At the r2SCAN+rVV10 level, the etch step PF3(g) → F (on 2 Mo) + PF2 (near the surface, with no covalent bond to it) (PF3 breaking its P-F bond) on monolayer MoS2 with a top-layer S vacancy fraction of 1/16 (1.40 nm² cell) shows a fluorine–phosphorus separation in the transition state for the bond that breaks of 2.16 Å and a lower limit for the imaginary reaction-coordinate frequency of the activated complex of 364 1/cm.
According to r2SCAN+rVV10, the etch step PF3(g) → F (on 3 Sr and 1 Ti) + PF2 (on 1 O and 2 Sr), with the surface's Ti-O, Sr-O and Sr-O parted (PF3 breaking its P-F bond) on bare tetragonal SrTiO3(001), SrO-ended (1.21 nm² cell) (remark: the saddle covers only a later part of the step; the saddle may be that of another motion) has an interatomic F-P distance in the activated complex (bond cleaved by the reaction) of 2.66 Å and a lower bound on the barrier's imaginary frequency along the reaction coordinate at the transition state of 46 1/cm.